DFT results

the gas-phase ion-pair formation e⁻ + MoO2EtCl → Mo(O)EtCl⁺ + O⁻ + e⁻
functional: ωB97M-V//ωB97X-D3(BJ)
remark: not checked against measurements; unsure, as CCSD(T) disagrees
thermodynamic energy threshold E_thr at 0 K: 12.31 eV

gas-phase negative ion formation via e⁻ + GeCl(NH2) → Ge(NH2)⁻ + Cl
functional: ωB97M-V//ωB97X-D3(BJ)
remark: not checked against measurements
thermodynamic energy threshold E_thr at 0 K: 4.04 eV

dissociative electron ionisation of isolated ZrF4(C2H4) (products: ZrF4, C2H4⁺, 2 e⁻)
functional: r2SCAN-D4//ωB97X-D3(BJ)
remark: not checked against measurements
thermodynamic energy threshold E_thr at 0 K: 10.50 eV

electron-attachment-induced cleavage of vapor-phase CHBrI2 into neutral CHI2 and the atomic bromine anion
functional: ωB97M-V//ωB97X-D3(BJ)
remark: not checked against measurements
thermodynamic energy threshold E_thr at 0 K: -0.78 eV

gas-phase dissociative ionization e⁻ + Hf(NMe2)2(OEt) → Hf(NMe2)(OEt)⁺ + NMe2 + 2 e⁻
functional: r2SCAN-D4//ωB97X-D3(BJ)
remark: not checked against measurements
thermodynamic energy threshold E_thr at 0 K: 9.42 eV

gas-phase dissociative ionization e⁻ + Pt(MeCp)Me → Pt(MeCp) + CH3⁺ + 2 e⁻
functional: r2SCAN-D4//ωB97X-D3(BJ)
remark: not checked against measurements; a ground state's spin is unsure
thermodynamic energy threshold E_thr at 0 K: 12.79 eV

the gas-phase dissociative electron attachment e⁻ + BI2 → BI + I⁻
functional: r2SCAN-D4//ωB97X-D3(BJ)
remark: not checked against measurements
thermodynamic energy threshold E_thr at 0 K: -0.46 eV

gas-phase dissociative electron attachment e⁻ + Cu(NH2)(acac) → Cu(acac) + NH2⁻, acac: acetylacetonato
functional: PBE0-D3(BJ)//ωB97X-D3(BJ)
remark: not checked against measurements; the double hybrid and the other functionals disagree
thermodynamic energy threshold E_thr at 0 K: 1.94 eV

CFBrI + Br⁺ + 2e⁻ channel in the electron ionization of gas-phase CFBr2I
functional: ωB97M-V//ωB97X-D3(BJ)
thermodynamic energy threshold E_thr at 0 K: 14.16 eV

electron-attachment-induced dissociation of gaseous ReBr into Br⁻ and a neutral rhenium atom
functional: PBE0-D3(BJ)//ωB97X-D3(BJ)
remark: not checked against measurements; a ground state's spin is unsure
thermodynamic energy threshold E_thr at 0 K: -0.37 eV

gas-phase electron–HfBr4 collision process yielding the HfBr3⁺ fragment ion, a neutral Br atom and 2 free electrons
functional: B2GP-PLYP-D3(BJ)//ωB97X-D3(BJ)
remark: not checked against measurements
thermodynamic energy threshold E_thr at 0 K: 12.13 eV

gas-phase dissociative ionization e⁻ + MoCl3(OtBu) → MoCl2(OtBu) + Cl⁺ + 2 e⁻
functional: ωB97M-V//ωB97X-D3(BJ)
remark: not checked against measurements
thermodynamic energy threshold E_thr at 0 K: 16.33 eV

dissociative electron capture by gaseous InH(NH2) to form the InH⁻ anion and neutral NH2
functional: CCSD(T)//ωB97X-D3(BJ)
remark: not checked against measurements
thermodynamic energy threshold E_thr at 0 K: 1.32 eV

gas-phase ion-pair formation e⁻ + SiCl2(OEt) → SiCl(OEt)⁺ + Cl⁻ + e⁻
functional: ωB97M-V//ωB97X-D3(BJ)
remark: not checked against measurements
thermodynamic energy threshold E_thr at 0 K: 8.00 eV

dissociative ionization of gaseous In(NH2)3 to In(NH2)2⁺ + NH2 + 2e⁻ by electron impact
functional: ωB97M-V//ωB97X-D3(BJ)
remark: not checked against measurements
thermodynamic energy threshold E_thr at 0 K: 9.71 eV

the gas-phase dissociative ionization e⁻ + SnH2I → SnHI + H⁺ + 2 e⁻
functional: ωB97M-V//ωB97X-D3(BJ)
remark: not checked against measurements
thermodynamic energy threshold E_thr at 0 K: 15.09 eV